compound	system	functional	remark	result
AlN (10-10) face with all top aluminum sites singly occupied by NH2 and all top nitrogen sites singly occupied by hydrogen	O atom (bonded to Mo; accepting an H bond from N; one of 2 alike) of intact adsorbed MoO2Cl2, θ = 1.08 nm⁻²	PBEsol ΔSCF on r2SCAN+rVV10 geometries	not checked against measurements; less sure, as electrons probably drifted into a level that the hole pulls down	O 1s binding energy shift relative to O bonded to Mo in gas-phase MoO2Cl2 -3.69 eV
Al2O3 on As-terminated GaAs(001)	O atom (bonded to 3 Al at 1.75 to 1.85 Å; 3.1 Å from the defect's centre; 1.9 Å into the amorphous Al2O3 from the interface) at an As dangling bond (backed by two Ga and one As) (charge -1; 0.7 Å into the GaAs from the interface) in a stack	r2SCAN ΔSCF on HSE06 geometries	atoms' shifts narrowly missed their lab check; one small model of the interface	O 1s chemical shift from the average binding energy in the bulk-like region of the amorphous Al2O3 in the absence of the defect 0.02 eV
clean h-La2O3(0001) surface	surface O atom (bonded to O and 3 La; 2.3 Å below the adsorbate-free surface's top heavy atom; one of 2 alike) beside reacted H2O2 (split into 2 × OH (on La)), θ = 0.83 nm⁻²	PBEsol ΔSCF on r2SCAN+rVV10 geometries	its lab check passed, but had no case like this; the substrate's O line converged slowly; other products may be lower; a little less sure, as it converged slowly	binding energy offset of the oxygen 1s photoemission peak from the substrate's own peak 2.86 eV
cubic scandium(III) oxide	Al substituting for Sc paired with an O vacancy, charge +2, on the Sc site with 6 O at 2.08 to 2.16 Å, atom: O with 1 Al at 1.92 Å and 3 Sc at 2.07 to 2.27 Å, 1.9 Å from the defect	HSE06 ΔSCF on r2SCAN geometries	such values missed their lab check	O 1s core-level binding energy shift from the defect-free crystal 0.77 eV
amorphous In-Ga-Zn oxide (In:Ga:Zn = 3:1:1)	O atom (neighbours In at 2.11 Å (which has 5 O), In at 2.16 Å (5 O), In at 2.26 Å (5 O), In at 2.52 Å (6 O)), defect-free, quenched sample 8	LAK ΔSCF on r2SCAN geometries	not checked against measurements; a learned potential made the glass	E_B(O 1s) − ⟨E_B(O 1s, defect-free film)⟩ 0.00 eV
Si4O5N2 on Si(001)	O atom (bonded to 2 Si at 1.62 to 1.64 Å with an angle of 167°; 5.4 Å from the defect's centre; 0.5 Å into the amorphous Si4O5N2 from the interface) at an N vacancy (charge 0; spin moment 1 μB; 1.6 Å into the amorphous Si4O5N2 from the interface) in a stack	HSE06 ΔSCF	atoms' shifts narrowly missed their lab check; one small model of the interface; the mean of any spin-split line; the carrier is trapped on other atoms nearby	O 1s chemical shift from the average binding energy in the bulk-like region of the amorphous Si4O5N2 in the absence of the defect -0.94 eV
a-SiO2/(001) β-Ga2O3 heterostructure	O atom (bonded to 2 Si at 1.61 to 1.62 Å with an angle of 136°; 6.1 Å into the amorphous SiO2 from the interface) in a stack	PBEsol ΔSCF on HSE06 geometries	atoms' shifts narrowly missed their lab check; one small model of the interface; includes this model's interface dipole	O 1s core-electron binding energy (CEBE) minus its mean inside the β-Ga2O3 1.06 eV; initial-state part of the O 1s shift (relative to the mean line inside the β-Ga2O3) -0.51 eV; final-state (screening) part of the O 1s shift (relative to the mean line inside the β-Ga2O3) 1.57 eV
(001)Si/SiO2 structure	O atom (bonded to 2 Si at 1.59 to 1.63 Å with an angle of 143°; 3.9 Å from the defect's centre; 0.2 Å into the Si from the interface) at C on Si's site with added H (charge -1; 3.8 Å into the Si from the interface) in a stack	PBEsol ΔSCF on HSE06 geometries	atoms' shifts narrowly missed their lab check; one small model of the interface	change in the same atom's O 1s binding energy on introducing the defect -0.57 eV; initial-state contribution to the O 1s core-level shift relative to the same atom without the defect -0.61 eV; contribution of final-state screening to the oxygen 1s XPS shift compared with the same atom without the defect 0.04 eV